Calculated properties

monoclinic hafnium dioxide [P2$_1$/c, No. 14], La atom occupying a Hf lattice site adjacent to an O-site vacancy, on O bonded to 3 Hf at 2.08 Å on average, magnetization 0 μB per cell at charge +1 and 1 μB per cell at charge 0 by HISS (remark: such values missed their lab check) => vertical emission energy if radiative (electron capture at charge +1) 0.64 eV, vertical photoionization energy (electron release from charge 0) 3.32 eV